Calculated properties

## cobalt nickel cadmium nitride Co3Ni3Cd2N2 (Pmmm)
GGA-PBE results
DOS within ~0.4 eV of EF: 0.825 states/eV per atom
spin polarization P close to the Fermi level: -34.89 %
largest atomic spin magnetic moment: 1.002 Bohr magnetons

## vanadium ruthenium nitride VRuN (I-4m2), oxygen atom occupying a nitrogen lattice site (next to 2 Ru and 4 V), 1 in 10
GGA-PBE results
DOS within ~0.4 eV of EF: 0.815 states/eV per atom

## tantalum niobium sulfide TaNbS4 (P-6m2), arsenic atom occupying a sulfur lattice site (next to 3 Ta), 1 in 16
PBE+D3(BJ) results
DOS within ~0.4 eV of EF: 0.639 states/eV per atom

## WN (tungsten mononitride) (P6_3mc), titanium atom occupying a tungsten lattice site, 25% Ti
GGA-PBEsol results
DOS within ~0.4 eV of EF: 0.521 states/eV per atom